Calculated properties

r2SCAN meta-GGA gives Y4RhH12 (yttrium rhodium hydride) (Im-3m) a formation enthalpy of -0.5 eV/atom.
r2SCAN meta-GGA gives MgRhIn (P42/mmc) a formation enthalpy of -0.5 eV/atom.
r²SCAN+rVV10 gives CrMoSe4 (chromium molybdenum selenide) (Pm) a formation enthalpy of -0.6 eV/atom.
r2SCAN meta-GGA gives Rb3S4ScSe2Y2 (P-3m1) a formation enthalpy of -2.1 eV/atom.
optB86b-vdW gives LaSbTe3 (R3m) a formation enthalpy of -0.8 eV/atom.
r2SCAN meta-GGA gives boron sulfide (B2S3) (Imm2) a formation enthalpy of -0.4 eV/atom. Measurements on B2S3 (phase not stated) find a formation enthalpy of -56.6 kcal/mol, or -0.491 eV/atom (298 K).
r2SCAN meta-GGA gives LuRhGe2 (lutetium rhodium germanide) (Pnma) a formation enthalpy of -0.8 eV/atom.
r²SCAN+rVV10 predicts that MgBe4S5 (magnesium beryllium sulfide) (I-4) has a formation enthalpy of -1.3 eV/atom.
vdW-DF3-opt2 gives BeRe2O8 (C2/m) a formation enthalpy of -1.9 eV/atom.
r2SCAN meta-GGA gives Ti2Ag5B2 (titanium silver boride) (P-3m1) a formation enthalpy of -0.3 eV/atom.
r2SCAN meta-GGA gives InGa4AlN6 (indium gallium aluminum nitride) (Pmm2) a formation enthalpy of -0.7 eV/atom.
r²SCAN+rVV10 gives AsBrCd2 (I-42d) a formation enthalpy of -0.4 eV/atom.
r2SCAN meta-GGA gives Al2Fe2SiTe2 (P-3m1) a formation enthalpy of -0.3 eV/atom.
r²SCAN+U predicts that WReO4 (tungsten rhenium oxide) (P2_12_12) has a formation enthalpy of -1.8 eV/atom.
HSE06 hybrid DFT gives AgB2LaNa2O6 (P2_1/c) a formation enthalpy of -2.3 eV/atom.
r²SCANh predicts that Cd2GeSe2Sn2Te3 (R3m) has a formation enthalpy of -0.4 eV/atom.